DFT results

[DFT (r2SCAN)] AlLiO₂ (space group #122), ordered I4̄ structure: energy relative to the I4̄2d ordering = 0.000 meV/atom